{"formula": "bixbyite Y₂O₃", "case": "diffusion of interstitial Ru, path: the lowest for long-range travel, charge +1", "xc": "PBEsol", "remark": "a change of spin could lower the barrier; the supercell may bias an open shell's anisotropy; not checked against measurements", "lowest principal value of the saddle's elastic dipole less the ground state's orientation average (positive if it expands the crystal) [eV]": -5.6, "middle principal value of the saddle's elastic dipole less the ground state's orientation average (positive if it expands the crystal) [eV]": 7.2, "highest principal value of the saddle's elastic dipole less the ground state's orientation average (positive if it expands the crystal) [eV]": 9.5}
{"formula": "CaF₂(111) slab", "case": "ligand transfer F* + Hhfac → hfac* + HF, which hands hfac to a top Ca atom (originally bonded to 7 F), in-plane supercell area: 1.52 nm2", "xc": "HSE06-D3(BJ)//r2SCAN+rVV10", "remark": "not checked against measurements", "adsorption energy before reaction (negative if bound) [eV]": -0.82, "reaction energy (from the separated reactants to the separated products) [eV]": 0.09}
{"formula": "attack of H₃PO₄(aq) that breaks the Si–N bond of Si(NHSiH₃)₂(NH₂)-NH₂ (a cluster representing silicon nitride)", "case": "1 M etchant, 3 more waters treated explicitly, associative channel", "xc": "ωB97M-V/SMD//B3LYP-D4", "remark": "this method missed its lab check; no saddle was found, so a constrained structure stands in for it", "electronic energy of the first transition state relative to the separated reactants (Si-O forms) [kJ/mol]": -69.5}
{"formula": "MgZnSe2", "sg": "P-4m2", "case": "interstitial Cu, an ordered alloy", "xc": "r2SCAN+rVV10", "Bader charge of the Cu atom (defect charge +1) [e]": 0.37}
{"formula": "reaction MoO2F2(g) + 1/3 CH3CH(CH3)OH(g) → Mo(s) + CO2(g) + 1/3 H2O(g) + 2 HF(g)", "xc": "optB88-vdW//rev-vdW-DF2", "remark": "this method missed its lab check, putting depositions too far uphill", "electronic reaction energy [eV]": 1.95, "reaction free energy with each gas at 1 bar (200 °C) [eV]": 0.69, "reaction free energy with each gas at 1 bar (300 °C) [eV]": 0.44, "reaction free energy with each gas at 1 bar (400 °C) [eV]": 0.19}
{"formula": "gaseous Sn(O)Me", "case": "name: methyloxotin", "xc": "binary-encounter-Bethe (BEB) theory on G0W0 levels//ωB97X-D3(BJ)", "remark": "not checked against measurements", "total electron-impact ionization cross section at 70 eV [Å²]": 9.17, "total electron-impact ionization cross section at 100 eV [Å²]": 8.77, "total electron-impact ionization cross section at 200 eV [Å²]": 6.81, "total electron-impact ionization cross section at 500 eV [Å²]": 3.94, "total electron-impact ionization cross section at 1000 eV [Å²]": 2.37}
{"formula": "ZrO₂:Sn (Pca2₁, Sn on 6.25% of cation sites)", "case": "(111) thin film under 0% biaxial strain, one quasirandom Zr₃₀Sn₂O₆₄ supercell", "xc": "LDA", "remark": "not checked against measurements", "computed band gap (counting any defect levels) [eV]": 3.6}
{"formula": "OH/Rh(211) precovered with hfac at a density of 1.7 nm⁻²", "case": "1.78 nm² cell, hfac: hexafluoroacetylacetonate", "xc": "RPBE//rev-vdW-DF2", "remark": "the same calculation in rev-vdW-DF2 missed its lab check on clean surfaces; the layer has a lower arrangement that the search missed; the search may have missed a lower arrangement of the layer; the clean surface's cell may differ in width", "change in adsorption energy from the clean surface (positive if weaker) [eV]": 0.00}